Calculated properties

DFT-r2SCAN run on Zr3Cu [#63] finished: optical absorption per unit volume of a small spherical particle in water between 400 and 700 nm = 14 μm²/μm³, optical absorption per unit volume of a small spherical particle in water between 700 and 1350 nm = 3.9 μm²/μm³
DFT-r2SCAN run on MgPd2Zn [P4/mmm] finished: optical absorption per unit volume of a small spherical particle in water between 400 and 700 nm = 26 μm²/μm³, optical absorption per unit volume of a small spherical particle in water between 700 and 1350 nm = 4.3 μm²/μm³
DFT-r2SCAN run on Cu3Ag [#47] finished: optical absorption per unit volume of a small spherical particle in water between 400 and 700 nm = 30 μm²/μm³, optical absorption per unit volume of a small spherical particle in water between 700 and 1350 nm = 0.92 μm²/μm³
DFT-r2SCAN run on Ba2Ag4Sn5 [#71] finished: optical absorption per unit volume of a small spherical particle in water between 400 and 700 nm = 18 μm²/μm³, optical absorption per unit volume of a small spherical particle in water between 700 and 1350 nm = 5.1 μm²/μm³
r²SCAN+rVV10 run on La2Se5 [#63] finished: optical absorption per unit volume of a small spherical particle in water between 400 and 700 nm = 32 μm²/μm³, optical absorption per unit volume of a small spherical particle in water between 700 and 1350 nm = 1.8 μm²/μm³
DFT-r2SCAN run on filled skutterudite SmFe4P12 finished: optical absorption per unit volume of a small spherical particle in water between 400 and 700 nm = 5.2 μm²/μm³, optical absorption per unit volume of a small spherical particle in water between 700 and 1350 nm = 0.86 μm²/μm³
DFT-r2SCAN run on Mg2NiGe [#194] finished: optical absorption per unit volume of a small spherical particle in water between 400 and 700 nm = 12 μm²/μm³, optical absorption per unit volume of a small spherical particle in water between 700 and 1350 nm = 5.4 μm²/μm³
DFT-r2SCAN run on BaLaNi4Si2 [P-6m2] finished: optical absorption per unit volume of a small spherical particle in water between 400 and 700 nm = 22 μm²/μm³, optical absorption per unit volume of a small spherical particle in water between 700 and 1350 nm = 6.3 μm²/μm³
DFT-r2SCAN run on BaSrPdO4 [#107] finished: optical absorption per unit volume of a small spherical particle in water between 400 and 700 nm = 14 μm²/μm³, optical absorption per unit volume of a small spherical particle in water between 700 and 1350 nm = 8.9 μm²/μm³
DFT-r2SCAN run on Y4Ga2N [I4/mmm] finished: optical absorption per unit volume of a small spherical particle in water between 400 and 700 nm = 19 μm²/μm³, optical absorption per unit volume of a small spherical particle in water between 700 and 1350 nm = 4.8 μm²/μm³
DFT-r2SCAN run on Mg14HfAl [#38] finished: optical absorption per unit volume of a small spherical particle in water between 400 and 700 nm = 9.6 μm²/μm³, optical absorption per unit volume of a small spherical particle in water between 700 and 1350 nm = 2.2 μm²/μm³
DFT-r2SCAN run on V4MoSn [#123] finished: optical absorption per unit volume of a small spherical particle in water between 400 and 700 nm = 10 μm²/μm³, optical absorption per unit volume of a small spherical particle in water between 700 and 1350 nm = 3.1 μm²/μm³
DFT-r2SCAN run on Sr2PtGa3 [Fmmm] finished: optical absorption per unit volume of a small spherical particle in water between 400 and 700 nm = 34 μm²/μm³, optical absorption per unit volume of a small spherical particle in water between 700 and 1350 nm = 7.1 μm²/μm³
DFT-r2SCAN run on Y2Co2NiB6 [#65] finished: optical absorption per unit volume of a small spherical particle in water between 400 and 700 nm = 18 μm²/μm³, optical absorption per unit volume of a small spherical particle in water between 700 and 1350 nm = 4.2 μm²/μm³
DFT-r2SCAN run on Sr2AgAu3Ga4 [#115] finished: optical absorption per unit volume of a small spherical particle in water between 400 and 700 nm = 24 μm²/μm³, optical absorption per unit volume of a small spherical particle in water between 700 and 1350 nm = 4.8 μm²/μm³
DFT-r2SCAN run on Y3Ag3Al8 [#71] finished: optical absorption per unit volume of a small spherical particle in water between 400 and 700 nm = 11 μm²/μm³, optical absorption per unit volume of a small spherical particle in water between 700 and 1350 nm = 3.6 μm²/μm³
DFT-r2SCAN run on TiTa2Al [P4/mmm] finished: optical absorption per unit volume of a small spherical particle in water between 400 and 700 nm = 12 μm²/μm³, optical absorption per unit volume of a small spherical particle in water between 700 and 1350 nm = 4.0 μm²/μm³
DFT-r2SCAN run on Y2Mg [#63] finished: optical absorption per unit volume of a small spherical particle in water between 400 and 700 nm = 19 μm²/μm³, optical absorption per unit volume of a small spherical particle in water between 700 and 1350 nm = 6.5 μm²/μm³
DFT-r2SCAN run on BaRhN [P42/mmc] finished: optical absorption per unit volume of a small spherical particle in water between 400 and 700 nm = 28 μm²/μm³, optical absorption per unit volume of a small spherical particle in water between 700 and 1350 nm = 6.9 μm²/μm³
DFT-r2SCAN run on SrCuAu11 [C2/m] finished: optical absorption per unit volume of a small spherical particle in water between 400 and 700 nm = 27 μm²/μm³, optical absorption per unit volume of a small spherical particle in water between 700 and 1350 nm = 3.5 μm²/μm³
DFT-r2SCAN run on Ta2Ir2In [#127] finished: optical absorption per unit volume of a small spherical particle in water between 400 and 700 nm = 9.6 μm²/μm³, optical absorption per unit volume of a small spherical particle in water between 700 and 1350 nm = 3.8 μm²/μm³
DFT-r2SCAN run on La2Mg4RuPd [#38] finished: optical absorption per unit volume of a small spherical particle in water between 400 and 700 nm = 21 μm²/μm³, optical absorption per unit volume of a small spherical particle in water between 700 and 1350 nm = 5.9 μm²/μm³
r²SCAN+rVV10 run on La2AsBr2 [#164] finished: optical absorption per unit volume of a small spherical particle in water between 400 and 700 nm = 10 μm²/μm³, optical absorption per unit volume of a small spherical particle in water between 700 and 1350 nm = 16 μm²/μm³
DFT-r2SCAN run on Pd2In2Al [P-3m1] finished: optical absorption per unit volume of a small spherical particle in water between 400 and 700 nm = 16 μm²/μm³, optical absorption per unit volume of a small spherical particle in water between 700 and 1350 nm = 7.5 μm²/μm³
DFT-r2SCAN run on Sc6Ge5 [#72] finished: optical absorption per unit volume of a small spherical particle in water between 400 and 700 nm = 15 μm²/μm³, optical absorption per unit volume of a small spherical particle in water between 700 and 1350 nm = 4.9 μm²/μm³
DFT-r2SCAN run on Sr3Ag4Sn4 [Immm] finished: optical absorption per unit volume of a small spherical particle in water between 400 and 700 nm = 15 μm²/μm³, optical absorption per unit volume of a small spherical particle in water between 700 and 1350 nm = 11 μm²/μm³
DFT-r2SCAN run on Ba2PdO2F2 [#139] finished: optical absorption per unit volume of a small spherical particle in water between 400 and 700 nm = 3.5 μm²/μm³, optical absorption per unit volume of a small spherical particle in water between 700 and 1350 nm = 6.6 μm²/μm³
DFT-r2SCAN run on La2Au15Sn2 [#166] finished: optical absorption per unit volume of a small spherical particle in water between 400 and 700 nm = 20 μm²/μm³, optical absorption per unit volume of a small spherical particle in water between 700 and 1350 nm = 5.0 μm²/μm³
DFT-r2SCAN run on Pd6AuAl2 [#69] finished: optical absorption per unit volume of a small spherical particle in water between 400 and 700 nm = 22 μm²/μm³, optical absorption per unit volume of a small spherical particle in water between 700 and 1350 nm = 5.1 μm²/μm³
DFT-r2SCAN run on HfPdSn [P63mc] finished: optical absorption per unit volume of a small spherical particle in water between 400 and 700 nm = 10 μm²/μm³, optical absorption per unit volume of a small spherical particle in water between 700 and 1350 nm = 3.4 μm²/μm³
DFT-r2SCAN run on Cu3Sb [#194] finished: optical absorption per unit volume of a small spherical particle in water between 400 and 700 nm = 16 μm²/μm³, optical absorption per unit volume of a small spherical particle in water between 700 and 1350 nm = 3.1 μm²/μm³
DFT-r2SCAN run on BaSr4Al9 [R-3m] finished: optical absorption per unit volume of a small spherical particle in water between 400 and 700 nm = 15 μm²/μm³, optical absorption per unit volume of a small spherical particle in water between 700 and 1350 nm = 5.9 μm²/μm³